First-principles data

When Ca2NiIrSn2 (Ibam, orthorhombic) is calculated with DFT-r2SCAN, the Ir-site Vzz is -0.93 ×10²¹ V/m², the η of the EFG at Ir is 0.01, the magnitude of the Ir quadrupole coupling constant is 18.3 MHz and the highest Ir NQR frequency is 9.17 MHz.
We ran DFT-r2SCAN on CaAu2Ge2 (I4/mmm, tetragonal) and found that its Au-site Vzz is -3.64 ×10²¹ V/m² and its η of the EFG at Au is 0.00.
When LaIr12B6 (R-3m, rhombohedral) is calculated with DFT-r2SCAN, the B-site Vzz is -0.48 ×10²¹ V/m².
We ran DFT-r2SCAN on Sc2Pt3Al (R-3m, rhombohedral) and found that its Pt-site Vzz is -16.7 ×10²¹ V/m² and its η of the EFG at Pt is 0.83.
We ran DFT-r2SCAN on BaLa2Ru (R3m, rhombohedral) and found that its Ba-site Vzz is 2.92 ×10²¹ V/m², its η of the EFG at Ba is 0.00, its magnitude of the Ba quadrupole coupling constant is 16.7 MHz, its highest Ba NQR frequency is 8.35 MHz, its Ru-site Vzz is -4.75 ×10²¹ V/m² and its η of the EFG at Ru is 0.00.
When IrCuAl2 (Cmme, orthorhombic) is calculated with DFT-r2SCAN, the Ir-site Vzz is -6.51 ×10²¹ V/m², the η of the EFG at Ir is 0.69, the magnitude of the Ir quadrupole coupling constant is 128 MHz and the highest Ir NQR frequency is 69.0 MHz.
When SrAuZn (P-6m2, hexagonal) is calculated with DFT-r2SCAN, the Au-site Vzz is 25.6 ×10²¹ V/m² and the η of the EFG at Au is 0.00.
When RhPt3 (Pm-3m, cubic) is calculated with DFT-r2SCAN, the Pt-site Vzz is 0.07 ×10²¹ V/m² and the η of the EFG at Pt is 0.00.
When La4IrSi (P2_1/m, monoclinic) is calculated with DFT-r2SCAN, the Ir-site Vzz is -23.8 ×10²¹ V/m², the η of the EFG at Ir is 0.91, the magnitude of the Ir quadrupole coupling constant is 470 MHz and the highest Ir NQR frequency is 266 MHz.
We ran DFT-r2SCAN on LiAgIrF6 (C2/c, monoclinic) and found that its Ir-site Vzz is -39.8 ×10²¹ V/m², its η of the EFG at Ir is 0.12, its magnitude of the Ir quadrupole coupling constant is 784 MHz and its highest Ir NQR frequency is 393 MHz.
When La4IrGe3 (Pmm2, orthorhombic) is calculated with DFT-r2SCAN, the Ir-site Vzz is -19.0 ×10²¹ V/m², the η of the EFG at Ir is 0.95, the magnitude of the Ir quadrupole coupling constant is 375 MHz and the highest Ir NQR frequency is 214 MHz.
We ran DFT-r2SCAN on Sc4Rh3Pt (R-3m) and found that its Pt-site Vzz is -0.08 ×10²¹ V/m² and its η of the EFG at Pt is 0.00.
When Sr2NiAuP2 (P-6m2, hexagonal) is calculated with DFT-r2SCAN, the Au-site Vzz is 52.1 ×10²¹ V/m² and the η of the EFG at Au is 0.00.
We ran DFT-r2SCAN on YIrSi (P4/nmm, tetragonal) and found that its Ir-site Vzz is -4.05 ×10²¹ V/m², its η of the EFG at Ir is 0.00, its magnitude of the Ir quadrupole coupling constant is 79.8 MHz and its highest Ir NQR frequency is 39.9 MHz.
We ran DFT-r2SCAN on RhPd2Pt (P4/mmm) and found that its Pt-site Vzz is -2.70 ×10²¹ V/m² and its η of the EFG at Pt is 0.00.
When Ba7PtAg4 (Cm) is calculated with DFT-r2SCAN, the Pt-site Vzz is 3.72 ×10²¹ V/m² and the η of the EFG at Pt is 0.51.
When CaHfPt (P4/nmm, tetragonal) is calculated with DFT-r2SCAN, the Hf-site Vzz is 13.7 ×10²¹ V/m².
When Ba8PdPtAg2 (P2/m) is calculated with DFT-r2SCAN, the Pt-site Vzz is -5.74 ×10²¹ V/m² and the η of the EFG at Pt is 0.59.
When YIr4Ge6 (I-42m, tetragonal) is calculated with DFT-r2SCAN, the Ir-site Vzz is -8.46 ×10²¹ V/m², the η of the EFG at Ir is 1, the magnitude of the Ir quadrupole coupling constant is 167 MHz and the highest Ir NQR frequency is 96.3 MHz.
We ran DFT-r2SCAN on TaPd3Pt4 (I4/mmm, tetragonal) and found that its Pt-site Vzz is -7.12 ×10²¹ V/m² and its η of the EFG at Pt is 0.16.
We ran DFT-r2SCAN on Y3Mg2RhIr2Sn (Amm2, orthorhombic) and found that its Ir-site Vzz is -23.2 ×10²¹ V/m², its η of the EFG at Ir is 0.83, its magnitude of the Ir quadrupole coupling constant is 458 MHz and its highest Ir NQR frequency is 254 MHz.
We ran DFT-r2SCAN on SrZrPt2Zn2 (P-3m1, trigonal) and found that its Pt-site Vzz is 19.8 ×10²¹ V/m² and its η of the EFG at Pt is 0.00.
When ScZr2NiIr2Al3 (Amm2) is calculated with DFT-r2SCAN, the Ir-site Vzz is 39.8 ×10²¹ V/m², the η of the EFG at Ir is 0.05, the magnitude of the Ir quadrupole coupling constant is 785 MHz and the highest Ir NQR frequency is 393 MHz.
We ran DFT-r2SCAN on Mg8AuAl2 (Immm, orthorhombic) and found that its Au-site Vzz is -6.77 ×10²¹ V/m², its η of the EFG at Au is 0.51, its magnitude of the Au quadrupole coupling constant is 89.6 MHz and its highest Au NQR frequency is 46.7 MHz.